We ran r2SCAN on CoCu5Al4 (space group C2/m) and found that its magnetization M is 0.16 μB/atom. We ran TASK on a (1 0 0)-oriented MnFeAl2 surface (space group I-4m2) (5.4 Å film) and found that its magnetization M is 1.56 μB/atom. We ran PBEsol on a (10-11) film of Ba2Sr7 (about 10 Å thick ({811} on the underlying cubic axes), with Eu for the outermost Sr) and found that its magnetization M is 0.83 μB/atom. When CoCu (space group R-3m) is calculated with rev-vdW-DF2, the magnetization M is 0.77 μB/atom. When Co3Si (space group I4/mmm) is calculated with EV93, the magnetization M is 0.74 μB/atom. We ran PBEsol+SOC on MnCu2Ga (space group Fm-3m) and found that its magnetization M is 0.87 μB/atom. When MgMn5Se6 (space group P-62m) is calculated with BLYP, the magnetization M is 2.08 μB/atom. When a (1 1 0)-oriented MnAuAg surface (space group I4mm) (11.7 Å film) is calculated with r2SCAN, the magnetization M is 1.45 μB/atom. When FeCo5Zn2 (space group I4/mmm) is calculated with MS1, the magnetization M is 1.35 μB/atom. When a (1 1 0)-oriented FeRh5Ga4 surface (space group P4/mmm) (8.4 Å film) is calculated with BEEF-vdW, the magnetization M is 0.42 μB/atom. We ran LDA on a nanosheet of Ca2MnI6 (space group P-31m) (2 layers) and found that its magnetization M is 0.56 μB/atom. When a (11-20)-oriented FeCo4Ni surface (space group P3m1) (7.4 Å film) is calculated with PBEsol, the magnetization M is 1.68 μB/atom. We ran PBEsol+SOC on the (101) surface of Mn2FeB2 (space group P4/mbm) (5.1 Å film) and found that its magnetization M is 1.02 μB/atom. When the (010) surface of MnFe5Co2 (space group Cmm2) (3.9 Å film) is calculated with PBEsol (remark: doubtful), the magnetization M is 1.95 μB/atom. When a (0 1 0)-oriented In2MnTeO8 surface (space group Cmmm) (10.4 Å film) is calculated with r²SCAN+rVV10, the magnetization M is 0.25 μB/atom. When a (0 1 0)-oriented Ga2V2O7 surface (space group C2/m) (12.8 Å film) is calculated with HISS, the magnetization M is 0.18 μB/atom. When a (1 1 1)-oriented Fe3As surface (space group Pm-3m) (4.1 Å film) is calculated with PBEsol, the magnetization M is 1.61 μB/atom. When the (110) surface of VWGe4 (space group P4/mmm) (9.3 Å film) is calculated with HSE06, the magnetization M is 0.36 μB/atom. We ran rev-vdW-DF2 on a sheet of MnIrCl6 (space group C2) (1 layer) and found that its magnetization M is 0.50 μB/atom. When Co3Ni (space group R-3m) is calculated with vdW-DF-C09, the magnetization M is 1.35 μB/atom. We ran TASK on TmAu2 (space group I4/mmm) and found that its magnetization M is 0.53 μB/atom. We ran HSE06 on NaSmTe2 (space group R-3m) and found that its magnetization M is 1.25 μB/atom. We ran r2SCAN on the (001) surface of FeIr2 (space group C2/m) (12.1 Å film) (remark: not the ground state) and found that its magnetization M is 1.08 μB/atom. When Tb2B2C3 (space group Cmmm) is calculated with HSE06, the magnetization M is 1.73 μB/atom.